Simulation summary

Formula	System	Theory	Remark	Segregation energy per Ca atom from the film center, negative if favored [eV per Ca]
free-standing ZrO2 slab (parent phase: monoclinic P21/c, orientation: (-111), cation layers: 6)	bare, doped with 1 Ca for Zr and 1 O vacancy per 44 Å² cell, dopants in the second cation layer	r²SCAN on r²SCAN+rVV10 geometries	the same calculation in r2SCAN+rVV10 missed its lab check; includes a move of the O vacancy to the surface	-0.935